First-principles data

r²SCAN predicts that Ho2Sn2O7 [Fd-3m] has an average QTAIM charge of Ho of 2.25 e, an average QTAIM charge of Sn of 2.58 e and an average QTAIM charge of O of -1.38 e.

r2SCAN+rVV10 predicts that C7H19IN2 [P2_1] has an average QTAIM charge of C of 0.11 e, an average QTAIM charge of H of 0.12 e, an average QTAIM charge of N of -1.15 e and an average QTAIM charge of I of -0.72 e.

r²SCAN predicts that Sm3MnGaS7 [P6_3] has an average QTAIM charge of Sm of 1.98 e, an average QTAIM charge of Mn of 1.21 e, an average QTAIM charge of Ga of 1.32 e and an average QTAIM charge of S of -1.21 e.

r²SCAN predicts that EuAg2SnS4 [I222] has an average QTAIM charge of Ag of 0.39 e, an average QTAIM charge of Eu of 1.57 e, an average QTAIM charge of Sn of 1.58 e and an average QTAIM charge of S of -0.98 e.

r²SCAN predicts that YCuPO [P4/nmm] has an average QTAIM charge of Y of 2.14 e, an average QTAIM charge of Cu of 0.25 e, an average QTAIM charge of P of -0.98 e and an average QTAIM charge of O of -1.41 e.

r2SCAN+rVV10 gives ZnMnTe2 [P-4m2] an average QTAIM charge of Zn of 0.61 e, an average QTAIM charge of Mn of 0.95 e and an average QTAIM charge of Te of -0.78 e.

r²SCAN predicts that Y5ZrRh6 [Immm] has an average QTAIM charge of Y of 1.61 e, an average QTAIM charge of Zr of 1.62 e and an average QTAIM charge of Rh of -1.61 e.

r²SCAN predicts that CuZn2(AsO4)2 [P-1] has an average QTAIM charge of Cu of 1.25 e, an average QTAIM charge of Zn of 1.42 e, an average QTAIM charge of As of 2.83 e and an average QTAIM charge of O of -1.22 e.

r²SCAN predicts that Rh5Ga2P [Pbam] has an average QTAIM charge of Rh of -0.29 e, an average QTAIM charge of Ga of 0.67 e and an average QTAIM charge of P of 0.10 e.

r2SCAN+U predicts that Pu2Br4F [R-3m] has an average QTAIM charge of Pu of 1.85 e, an average QTAIM charge of Br of -0.73 e and an average QTAIM charge of F of -0.79 e.

r²SCAN gives FeCo3Pt [P2_1/m] an average QTAIM charge of Fe of 0.53 e, an average QTAIM charge of Co of 0.11 e and an average QTAIM charge of Pt of -0.85 e.

r²SCAN gives BaSrLuBiO6 [Pc] an average QTAIM charge of Ba of 1.57 e, an average QTAIM charge of Sr of 1.63 e, an average QTAIM charge of Lu of 2.19 e, an average QTAIM charge of Bi of 2.59 e and an average QTAIM charge of O of -1.33 e.

r²SCAN predicts that La6MgZn [I4/mmm] has an average QTAIM charge of La of 0.31 e, an average QTAIM charge of Mg of -0.51 e and an average QTAIM charge of Zn of -1.37 e.

r²SCAN predicts that Mg4Au3Ge [P4/mmm] has an average QTAIM charge of Mg of 1.61 e, an average QTAIM charge of Au of -1.68 e and an average QTAIM charge of Ge of -1.41 e.

r²SCAN gives CrNb2Te4 [C2/m] an average QTAIM charge of Cr of 0.94 e, an average QTAIM charge of Nb of 1.05 e and an average QTAIM charge of Te of -0.76 e.

r²SCAN predicts that NiRh6Pt5 [Immm] has an average QTAIM charge of Ni of 0.40 e, an average QTAIM charge of Rh of 0.13 e and an average QTAIM charge of Pt of -0.24 e.